Calculated properties

Task: estimate the HSE06 on r2SCAN+rVV10 geometries result for polar Pca2₁ orthorhombic HfO2 (+2% biaxial strain relative to the polar phase's (111) plane, lowest-energy orientation for this phase) (remark: not checked against measurements).
Answer: total energy difference with respect to the Pca2_1 ferroelectric film 0.0 meV per formula unit